Simulation summary

* Bi2InSe4 [R-3m]: r2SCAN+rVV10 average volume of bismuth atoms by Bader partitioning 24.8 Å3, average volume of indium atoms by Bader partitioning 20.1 Å3, average volume of selenium atoms by Bader partitioning 31.0 Å3